| formula | space group | theory | remark | result |
|---|---|---|---|---|
| Cu2AlSe3 | Cc | Boltzmann equation in r2SCAN | without scattering by electrons; metallic, and in good metals electrons carry most of the heat; the lattice part leaves out scattering by electrons, so may be too high | κL anisotropy (max/min) at 300 K from the r²SCAN phonon BTE 1.15; lattice thermal conductivity along the least conductive direction at 300 K (BTE, r2SCAN) 7.62 W/(m K); average lattice thermal conductivity at 300 K from the Boltzmann transport equation with r2SCAN 8.06 W/(m K) |
| Pd₆Cu₇ | I4/mmm, No. 139 | r²SCAN | - | crystal density 10.57 g/cm3; formation energy ΔEcp relative to the most competing phases 1 meV atom⁻¹; cohesive energy of the solid 4.11 eV atom⁻¹; density of states at the Fermi energy 0.33 per eV per atom |